{"compound": "amorphous SiO2 with 4.1 OH per nm²", "system": "band of the Si-O stretch of OH bonded to Hf and Si (one mode per cell) at the reacting site before the step O-H* + O-HfI3* → (O)2HfI2* + HI (earlier: HfI4 binds at O-H and loses I as HI), 1.5 nm² cell", "method": "r2SCAN+rVV10", "remark": "such values missed their lab check in r2SCAN+rVV10; one small patch, and a learned potential made the glass", "harmonic vibrational frequency [cm^-1]": 865}